{"compound": "Ga-site vacancy close to the interface of SiO2 on the polar GaN faces", "system": "6.0 Å into the GaN from interface 1, the Ga face, (0001), of GaN against SiO2, at a site bonded to 4 N", "method": "HSE06", "remark": "one site in one model; not converged with the cell's size; an unsure charge correction; this method missed its lab check; includes rebonding", "vertical CTL from q = -1 to q = -2 with respect to the GaN VBM [eV]": 2.49, "Franck-Condon relaxation energy in charge state -2 after the vertical transition from -1 [eV]": 0.70, "vertical CTL from q = -2 to q = -1 with respect to the GaN VBM [eV]": 1.22, "Franck-Condon relaxation energy in charge state -1 after the vertical transition from -2 [eV]": 0.56, "total mass-weighted displacement, -1/-2 [amu^½ Å]": 9.1}
{"compound": "an N vacancy near the interface of Al2SiO5 on GaN(0001)", "system": "4.1 Å into the GaN from interface 1, the Ga face, (0001), of GaN against Al2SiO5, at a site bonded to 4 Ga", "method": "HSE06", "remark": "one site in one model; a metastable level; this method missed its lab check", "vertical CTL from q = +3 to q = +2 with respect to the GaN VBM [eV]": 1.43, "Franck-Condon relaxation energy in charge state +2 after the vertical transition from +3 [eV]": 0.98, "vertical CTL from q = +2 to q = +3 with respect to the GaN VBM [eV]": -0.45, "Franck-Condon relaxation energy in charge state +3 after the vertical transition from +2 [eV]": 0.90, "total mass-weighted displacement, +3/+2 [amu^½ Å]": 4.0}